Calculated properties

Pd₃Mg₂As₂ (C2/m, No. 12)
functional: r²SCAN
a-axis lattice constant: 10.32 Å
lattice constant b: 3.734 Å
cell parameter along the c axis: 6.660 Å
density ρ: 7.250 g/cc
avg. NN distance rNN: 2.580 Å
β angle of the conventional unit cell: 112.5 deg

Ga₅P₃As₂ (Imm2, No. 44)
functional: r²SCAN
ΔHf: -0.49 eV/atom

Sr3PdCu (P21/m)
functional: r²SCAN
shortest interatomic distance: 2.582 Å

Pd₂AsTe (P2₁/c, No. 14)
functional: GGA-PBEsol
Debye temperature (elastic): 221.6 K

Zr₆N₂O (Pnnm, No. 58), neutral vacant oxygen site, 36-atom cell
functional: r²SCAN+D3(BJ)-ATM
near-Fermi-level density of states (DOS, window half-width ≈ 0.4 eV): 0.634 states/eV per atom

AlHg₂CuS₄ (I4̄, No. 82)
functional: HSEsol
calculated bandgap: 1.30 eV

CoLi₂GeS₄ (Pc, No. 7), aluminum dopant on a cobalt site, 1 in 4
functional: PBE0-1/3
calculated energy gap between occupied and unoccupied states: 2.716 eV
net spin magnetisation per cell: 8 Bohr magnetons
highest spin magnetic moment among all atomic sites: 2.652 Bohr magnetons

CrScAs₂(112̄0) slab (R3̄m, No. 166), 5.6 Å film
functional: r²SCAN
surface energy γ: 1.42 J m-2